- Ti-Mn-Co compound Ti₂MnCo₃ (R3̄m), (011̄5)-oriented surface: DFT-r2SCAN γ_surf 2.4 J m-2
- Ni-Pd compound Ni₅Pd₃ (R3̄m), (011̄2)-oriented surface: DFT-r2SCAN γ_surf 1.6 J m-2
- LiNbSeS (R3m), (01-12) surface: r²SCAN+rVV10 (remark: may be polar) γ_surf 1.3 J m-2
- Sr₃AsBr₃ (Pm3̄m), (100)-oriented surface: DFT-r2SCAN γ_surf 0.3 J m-2
- RbBaScMoO6 (F-43m), (311) surface: DFT-r2SCAN (remark: may be polar) γ_surf 1.1 J m-2
- Ca-La-Ga compound CaLa₃Ga₄ (Pmmn), (001)-oriented surface, alternative termination: DFT-PBEsol γ_surf 0.6 J m-2
- Ca₃Ga₂Te₂O₁₂ (I4₁/acd), (112)-oriented surface: DFT-r2SCAN γ_surf 1.2 J m-2
- WMoOsB (Cmc21), (112) surface: DFT-r2SCAN γ_surf 3.1 J m-2
- CsGa₄O(OH)₃F₈ (Cm), (201̄)-oriented surface: DFT-r2SCAN γ_surf 0.6 J m-2
- silver gold scandium oxide (AgAuSc₂O₄) (P2/c), (123̄)-oriented surface: r²SCAN+rVV10 γ_surf 1.3 J m-2
- tantalum nickel phosphide (TaNi₇P₂) (I4/mmm), (001)-oriented surface, nonmagnetic calculation: DFT-r2SCAN γ_surf 1.6 J m-2
- Sc-Nb-Fe-Ni compound ScNbFe₃Ni (R3m), (011̄2)-oriented surface: DFT-r2SCAN γ_surf 2.3 J m-2
- KTaTeO6 (Imma), (112) surface: DFT-r2SCAN γ_surf 1.2 J m-2
- (NH4)3RbSn4Cl12 (P1), (010) surface: DFT-r2SCAN γ_surf 0.1 J m-2
- U(HPO3)2 (P-3m1), (0001) surface: r²SCAN+rVV10 γ_surf 0.1 J m-2
- LaNi₂SbP (P4/nmm), (112)-oriented surface, nonmagnetic calculation: DFT-r2SCAN γ_surf 1.1 J m-2
- Zn2NF (I-42d), (110) surface: r²SCAN+rVV10 γ_surf 1.2 J m-2
- LiSrOF (Pnma), (100)-oriented surface: DFT-r2SCAN γ_surf 0.7 J m-2
- Mn-Fe-Al compound MnFe₅Al₂ (P4̄m2), (212)-oriented surface: DFT-r2SCAN γ_surf 2.0 J m-2
- scandium cobalt antimonide (ScCoSb) (F4̄3m), (100)-oriented surface: DFT-r2SCAN γ_surf 1.2 J m-2
- In₇SiCAs₇S₃₂ (P1), (010)-oriented surface: r²SCAN+rVV10 γ_surf 0.4 J m-2
- Ta3WNi2 (Fmm2), (100) surface, no spin: DFT-r2SCAN γ_surf 3.1 J m-2
- BaBeH₂F₂ (Pnma), (001)-oriented surface: DFT-r2SCAN γ_surf 0.4 J m-2
- manganese gallium boride (Mn₂GaB₂) (Cmmm), (061)-oriented surface: DFT-r2SCAN γ_surf 1.5 J m-2